{"compound": "La2In5Bi5", "space_group": "C2/m", "method": "r²SCAN+rVV10", "interband ε2 (3 eV)": 15, "interband ε2 (5 eV)": 5.6}
{"compound": "InSiAs", "space_group": "Imm2, #44", "method": "r²SCAN+rVV10", "energy of formation [eV/atom]": -0.15}
{"compound": "Chevrel phase LuMo6S8", "method": "r2SCAN", "absorption of a small sphere in water (400 to 700 nm) [μm²/μm³]": 8.1, "absorption of a small sphere in water (700 to 1350 nm) [μm²/μm³]": 1.1}
{"compound": "Zn(HSeO3)2·2H2O", "space_group": "P2_1/c, #14", "method": "r2SCAN", "r2SCAN gap without the coupling [eV]": 4.72}
{"compound": "Sr2AgGa4Al3", "space_group": "P-4m2", "method": "r2SCAN", "plasma frequency [eV]": 4.54, "rms Fermi velocity [×10⁵ m/s]": 7.18, "resistivity times mean free path [×10⁻¹⁶ Ω m²]": 18.4, "lowest plasma frequency [eV]": 3.31, "highest plasma frequency [eV]": 5.04, "resistivity times mean free path along best axis [×10⁻¹⁶ Ω m²]": 15.5}
{"compound": "CsBa2PaS5", "space_group": "Immm, #71", "method": "r²SCAN+rVV10", "quadrupole coupling size (Ba) [MHz]": 34.2, "highest NQR line (Ba) [MHz]": 18.3, "field gradient Vzz (Pa) [×10²¹ V/m²]": -16.0, "field gradient's asymmetry (Pa)": 0.27}
{"compound": "C18H12CuN2O2", "space_group": "P2_1/c, #14", "method": "r²SCAN+rVV10", "mean Bader charge (N) [e]": -1.33, "mean Bader charge (H) [e]": 0.07, "mean Bader charge (Cu) [e]": 1.14, "mean Bader charge (C) [e]": 0.17, "mean Bader charge (O) [e]": -1.20}
{"compound": "TbPd2Ga", "space_group": "Pnma, #62", "method": "r2SCAN", "electrons per atom (filled shells, Tb 5d)": 2.0, "band centre from the Fermi level (filled shells, Tb 5d) [eV]": -2.56, "electrons per atom (filled shells, Pd 4d)": 9.3, "band centre from the Fermi level (filled shells, Pd 4d) [eV]": -3.29, "electrons per atom (filled shells, Ga 4s)": 1.2, "band centre from the Fermi level (filled shells, Ga 4s) [eV]": -6.95}
{"compound": "RhPdZn6", "space_group": "P4/mmm", "method": "r2SCAN", "electrons per atom (filled shells, Rh 4d)": 8.9, "band centre from the Fermi level (filled shells, Rh 4d) [eV]": -2.51, "electrons per atom (filled shells, Pd 4d)": 9.6, "band centre from the Fermi level (filled shells, Pd 4d) [eV]": -3.63, "electrons per atom (filled shells, Zn 3d)": 10, "band centre from the Fermi level (filled shells, Zn 3d) [eV]": -7.78}
{"compound": "Y2RuAg", "space_group": "P4/mmm, #123", "method": "r2SCAN", "electrons per atom (filled shells, Y 4d)": 2.1, "band centre from the Fermi level (filled shells, Y 4d) [eV]": -2.06, "electrons per atom (filled shells, Ru 4d)": 7.5, "band centre from the Fermi level (filled shells, Ru 4d) [eV]": -1.95, "electrons per atom (filled shells, Ag 4d)": 9.8, "band centre from the Fermi level (filled shells, Ag 4d) [eV]": -5.30}
{"compound": "Y3SbP2", "space_group": "P-3m1, #164", "method": "r2SCAN", "states at the Fermi level [per eV per atom]": 0.16}
{"compound": "InAl2CrSe6", "space_group": "C2/c, #15", "method": "r²SCAN shifted to the HSE06 gap", "calculated onset above band gap [eV]": 0.13, "onset of direct absorption at 10 per μm [eV]": 2.38, "direct absorption at 589 nm [per μm]": 7.1, "efficiency of an ideal solar cell 0.5 μm thick by direct absorption [%]": 26.2}